Calculated properties

* clean Si(100)-p(2×2) buckled-dimer surface after addition of 8.5 Cl atoms per nm², recoil ejection of Cl from the surface, kick along the outward normal to the Cl atom, which has 1 Cl-Si bond to the surface and is outermost, 1.18 nm² cell at 0 K, one trajectory after a recoil of 4.509 eV: r²SCAN molecular dynamics (remark: may be off, as the trajectory didn't conserve energy well) off-normal angle of the Cl$_3$Si trajectory as it gets clear of the surface 20 deg, lateral center-of-mass kinetic energy of Cl$_3$Si upon detachment from the surface 0.04 eV, kinetic part of the Cl$_3$Si rovibrational energy at escape 0.77 eV, total kinetic energy of the slab atoms at the moment the Cl$_3$Si comes clear 0.20 eV, largest substrate-atom displacement u$_{max}$ at the instant the emitted Cl$_3$Si gets clear 0.86 Å
* amorphous HfO2 with 6.7 OH per nm², then modified (OH replaced by Cl: 6.7 per nm²), recoil ejection of HfCl from the surface, kick along the outward normal to the group HfCl as a whole, which has 2 Hf-O and 3 Hf-Cl bonds to the surface and whose Hf lies 2.37 Å below the highest atom, 1.19 nm² cell at 0 K, one trajectory after a recoil of 15.26 eV: r²SCAN molecular dynamics (remark: a learned potential made the glass) off-normal angle of the HfCl$_2$O trajectory as it gets clear of the surface 22 deg, lateral center-of-mass kinetic energy of HfCl$_2$O upon detachment from the surface 0.24 eV, kinetic part of the HfCl$_2$O rovibrational energy at escape 0.43 eV, total kinetic energy of the slab atoms at the moment the HfCl$_2$O comes clear 2.64 eV, largest substrate-atom displacement u$_{max}$ at the instant the emitted HfCl$_2$O gets clear 1.11 Å